Computed values

Q: What does HSEsol give for the (100) face of CaCu2As2 in P4/nmm (4.1 Å thick film)?
A: The E_vac − EF is 4.37 eV.

Task: estimate the r²SCAN result for the (001) face of CaPd4Ge2 in P42/mnm (5.8 Å thick film).
Answer: E_vac − EF 4.08 eV

Q: What does HSE give for the (001) face of Te in Pm-3m (9.7 Å thick film) (remark: doubtful)?
A: The E_vac − EF is 4.49 eV.
In experiments on Te (A8, P3121), the work function is 4.76 eV (photoelectric).

Task: estimate the GGA-PBEsol result for the (10-10) face of Sc3PtZn3Si2 in P-62m (11.3 Å thick film).
Answer: E_vac − EF 3.39 eV